Calculated properties

scalar-relativistic r²SCAN predicts that the isolated neutral Mo–Os diatomic system (spin treatment: unrestricted, state: lowest found) has a net number of unpaired spins (0.45 Å apart) of 4, a net number of unpaired spins (0.5 Å apart) of 4, a net number of unpaired spins (0.6 Å apart) of 4, a net number of unpaired spins (0.7 Å apart) of 4, a net number of unpaired spins (0.9 Å apart) of 2 and a net number of unpaired spins (1 Å apart) of 2.
scalar-relativistic r²SCAN predicts that the isolated neutral Si–Nb diatomic system (spin treatment: unrestricted, state: lowest found) has a net number of unpaired spins (1.1 Å apart) of 3, a net number of unpaired spins (1.2 Å apart) of 3, a net number of unpaired spins (1.3 Å apart) of 3, a net number of unpaired spins (1.4 Å apart) of 3, a net number of unpaired spins (1.5 Å apart) of 3 and a net number of unpaired spins (1.6 Å apart) of 3.
scalar-relativistic CCSD(T) gives an isolated pair of neutral La and Bi atoms (lowest electronic state found, spin-unrestricted) (remark: unlike r2SCAN's) a net number of unpaired spins (0.7 Å apart) of 4.
scalar-relativistic MP2 predicts that the isolated neutral V–Zr diatomic system (spin treatment: unrestricted, state: lowest found) (remark: unlike r2SCAN's) has a net number of unpaired spins (2 Å apart) of 1.
scalar-relativistic CCSD(T) predicts that the isolated neutral Li–V diatomic system (spin treatment: unrestricted, state: lowest found) (remark: unlike r2SCAN's) has a net number of unpaired spins (0.2 Å apart) of 0.00, a net number of unpaired spins (0.25 Å apart) of 0.00, a net number of unpaired spins (0.3 Å apart) of 0.00, a net number of unpaired spins (1.1 Å apart) of 0.00, a net number of unpaired spins (1.2 Å apart) of 0.00 and a net number of unpaired spins (1.3 Å apart) of 4.
scalar-relativistic r²SCAN predicts that the isolated neutral N–Br diatomic system (spin treatment: unrestricted, state: lowest found) has a net number of unpaired spins (0.45 Å apart) of 2, a net number of unpaired spins (0.5 Å apart) of 0.00, a net number of unpaired spins (0.6 Å apart) of 2, a net number of unpaired spins (0.7 Å apart) of 2, a net number of unpaired spins (0.8 Å apart) of 2 and a net number of unpaired spins (0.9 Å apart) of 2.
scalar-relativistic r²SCAN predicts that the isolated neutral H–P diatomic system (spin treatment: unrestricted, state: lowest found) has a net number of unpaired spins (0.05 Å apart) of 2, a net number of unpaired spins (0.07 Å apart) of 2, a net number of unpaired spins (0.1 Å apart) of 2, a net number of unpaired spins (0.125 Å apart) of 2, a net number of unpaired spins (0.15 Å apart) of 2 and a net number of unpaired spins (0.2 Å apart) of 2.
scalar-relativistic ωB97M-V gives the isolated neutral Ni–Mo diatomic system (spin treatment: unrestricted, state: lowest found) (remark: unlike r2SCAN's) a net number of unpaired spins (2.2 Å apart) of 6.
scalar-relativistic r²SCAN predicts that the isolated neutral He–Sb diatomic system (spin treatment: unrestricted, state: lowest found) has a net number of unpaired spins (1.4 Å apart) of 1, a net number of unpaired spins (1.5 Å apart) of 1, a net number of unpaired spins (1.6 Å apart) of 1, a net number of unpaired spins (1.8 Å apart) of 1, a net number of unpaired spins (2 Å apart) of 3 and a net number of unpaired spins (2.2 Å apart) of 3.
scalar-relativistic r²SCAN gives an isolated pair of neutral O and Ta atoms (lowest electronic state found, spin-unrestricted) a net number of unpaired spins (0.2 Å apart) of 1, a net number of unpaired spins (0.25 Å apart) of 1, a net number of unpaired spins (0.3 Å apart) of 1, a net number of unpaired spins (0.35 Å apart) of 1, a net number of unpaired spins (0.4 Å apart) of 1 and a net number of unpaired spins (0.45 Å apart) of 1.
scalar-relativistic ωB97M-V gives an isolated pair of neutral V and Br atoms (lowest electronic state found, spin-unrestricted) (remark: unlike r2SCAN's) a net number of unpaired spins (1.2 Å apart) of 2, a net number of unpaired spins (1.3 Å apart) of 2, a net number of unpaired spins (1.4 Å apart) of 2, a net number of unpaired spins (1.5 Å apart) of 2 and a net number of unpaired spins (1.6 Å apart) of 2.
scalar-relativistic r²SCAN gives the isolated neutral As–Rh diatomic system (spin treatment: unrestricted, state: lowest found) a net number of unpaired spins (0.3 Å apart) of 4, a net number of unpaired spins (0.35 Å apart) of 0.00, a net number of unpaired spins (0.4 Å apart) of 0.00, a net number of unpaired spins (0.45 Å apart) of 0.00, a net number of unpaired spins (0.5 Å apart) of 2 and a net number of unpaired spins (0.6 Å apart) of 2.